First-principles data

Zn-doped Si (Fd-3m, 3.12 at.% substitutional Zn, 1.5×10²¹ cm⁻³), periodic array of neutral dopants, at the undoped r2SCAN lattice, no spin-orbit coupling by r²SCAN (remark: not checked against measurements; the band is ill-defined at some k-points) → spectral weight kept by the unfolded band (at the Fermi surface) 57 %, share of the band on Zn (at the Fermi surface) 9.2 %, share of the band on the replaced atom before doping (at the Fermi surface) 3.1 %
heavily Cd-doped InAlP₂ (P-4m2) with 3.12% substitution on the In sublattice (3.4×10²⁰ cm⁻³), ordered alloy, periodic array of neutral dopants, at the undoped r2SCAN lattice, no spin-orbit coupling by r²SCAN (remark: not checked against measurements) → spectral weight kept by the unfolded band (at the Fermi surface) 69 %, share of the band on Cd (at the Fermi surface) 5.0 %, share of the band on the replaced atom before doping (at the Fermi surface) 0.5 %
Ge (Fd-3m) with Mg on 1.56% of the Ge sites (6.8×10²⁰ cm⁻³), periodic array of neutral dopants, at the undoped r2SCAN lattice, no spin-orbit coupling, conduction band edge taken at L by HSE06 on r²SCAN geometries (remark: not checked against measurements; the band is ill-defined at some k-points) → spectral weight kept by the unfolded band (at the Fermi surface) 61 %, share of the band on Mg (at the Fermi surface) 2.6 %, share of the band on the replaced atom before doping (at the Fermi surface) 1.6 %
2H-MoS2 (P63/mmc) with N on 2.08% of the S sites (7.7×10²⁰ cm⁻³), bulk layered crystal, periodic array of neutral dopants, at the undoped r2SCAN+rVV10 lattice, no spin-orbit coupling by r²SCAN on r²SCAN+rVV10 geometries (remark: not checked against measurements) → spectral weight kept by the unfolded band (at the Fermi surface) 55 %, share of the band on N (at the Fermi surface) 11 %, share of the band on the replaced atom before doping (at the Fermi surface) 0.7 %
MgZnO₂(Pmc21):In_Zn 12.5%, 2.6×10²¹ cm⁻³, ordered alloy, periodic array of neutral dopants, at the undoped r2SCAN lattice, no spin-orbit coupling by TASK on r²SCAN geometries (remark: not checked against measurements) → spectral weight kept by the unfolded band (at the Fermi surface) 65 %, share of the band on In (at the Fermi surface) 28 %, share of the band on the replaced atom before doping (at the Fermi surface) 4.3 %
CdTe (F-43m) at a substitutional Sb doping level of 9.0×10²⁰ cm⁻³ (Te-site dopant fraction x = 6.25%), periodic array of neutral dopants, at the undoped r2SCAN+rVV10 lattice, no spin-orbit coupling by LAK on r²SCAN geometries (remark: not checked against measurements) → spectral weight kept by the unfolded band (at the Fermi surface) 61 %, share of the band on Sb (at the Fermi surface) 23 %, share of the band on the replaced atom before doping (at the Fermi surface) 5.2 %
heavily tin-doped InAs (F-43m, 1.1×10²¹ dopant atoms/cm³ on 6.25% of the arsenic sites), periodic array of neutral dopants, at the undoped r2SCAN+rVV10 lattice, no spin-orbit coupling by LAK on r²SCAN geometries (remark: not checked against measurements; the band is ill-defined at some k-points) → spectral weight kept by the unfolded band (at the Fermi surface) 59 %, share of the band on Sn (at the Fermi surface) 20 %, share of the band on the replaced atom before doping (at the Fermi surface) 4.5 %